Calculated properties

HZO (HfZrO₄) (space group P1̄, No. 2), Re atom occupying a Zr lattice site, an ordered alloy
functional: DFT-HSE06
distance from the Re atom to its nearest neighbour, O (charge 0): 1.96 Å
displacement of the Re atom from the lattice site (charge 0): 0.24 Å
distance from the Re atom to its nearest neighbour, O (charge -1): 2.00 Å
displacement of the Re atom from the lattice site (charge -1): 0.36 Å
distance from the Re atom to its nearest neighbour, O (charge -2): 2.01 Å
displacement of the Re atom from the lattice site (charge -2): 0.42 Å